Simulation summary

4H-SiC (P63mc), Al on Si's site next to F on C's site, 4H polytype, charge +1, spin 1/2, on the hexagonal site of Si and the quasi-cubic site of C, about Cs symmetry, nucleus: Si with 4 C at 1.87 to 1.89 Å, 3.08 Å from the atom with the most spin by PBEsol on HSE06 geometries (remark: this charge is never the stable one; the isotropic part lacks core polarization) -> ²⁹Si Fermi contact term -25.7 MHz, ²⁹Si dipolar hyperfine coupling T (A∥ = a_iso + 2T) -0.56 MHz